Calculated properties

Q: What does r2SCAN meta-GGA give for La$_{4}$Cu$_{4}$O$_{4}$SSe$_{3}$ (space group P4mm, tetragonal)?
A: The hole mass (harmonic mean over directions) is 0.730 m_e.

Task: estimate the TASK result for NaLiZnTe$_{2}$ (space group P3m1, trigonal).
Answer: hole mass (harmonic mean over directions) 0.582 m_e

Q: What does DFT-LDA give for Sn6Si3C (space group I-4m2) (at 1 GPa) (remark: doubtful)?
A: The density of states within about 0.2 eV of the Fermi level is 0.191 states/eV per atom.

Task: estimate the MS0 result for Ca$_{2}$AuO$_{2}$Cl (space group R$\bar{3}$m, rhombohedral) (biaxially strained by +2% in the (0001) plane, cell otherwise fixed).
Answer: energy relative to the unstrained cell 6.348 meV/atom and mean in-plane stress, positive in tension 2.776 GPa

Task: estimate the PBEsol+DMFT result for TaMnNiRh (space group I$\bar{4}$m2, tetragonal) (+0.75% strain applied along the [001] axis).
Answer: computed band gap 0.00 eV

Task: estimate the DFT (PBEsol) result for Zr$_{8}$MnNi (space group C2/m, monoclinic) (-1.5% strain applied along the [010] axis).
Answer: volume 19.5 Å³ per atom

Task: estimate the WC result for Mg$_{2}$TaS$_{3}$ (space group P$\bar{3}$m1, trigonal) (remark: doubtful: it includes the strain energy of another functional's geometry).
Answer: formation energy -1.09 eV per atom

Task: estimate the DFT-LDA result for CoB (space group P-6m2).
Answer: density of states within about 0.2 eV of the Fermi level 0.398 states/eV per atom and mean Fermi velocity 2.312 10⁵ m/s

Task: estimate the r2SCAN meta-GGA result for TiSiC$_{2}$ (space group P6$_{3}$mc, hexagonal).
Answer: computed band gap 1.28 eV

Q: What does r2SCAN meta-GGA give for NiSn$_{2}$P$_{3}$ (space group Cm, monoclinic)?
A: The formation energy is -0.13 eV per atom.

Task: estimate the DFT (PBEsol) result for SiGe$_{4}$C$_{3}$ (space group I$\bar{4}$2m, tetragonal) (ε$_{biax}$ = +1.5% in the (100) plane).
Answer: computed smallest direct gap 0.253 eV

Task: estimate the PET-OMat-S (machine-learned potential) result for VFeCoAg (space group Pmmm, orthorhombic).
Answer: volume 13.1 Å³ per atom